First-principles data

1. B11 AgTi in P4/nmm, calculated at 600 K: DFT (r2SCAN) frequency ω at which the normalized cumulative κ<sub>L</sub> reaches 50% 127 cm-1, frequency ω at which the normalized cumulative κ<sub>L</sub> reaches 90% 235 cm-1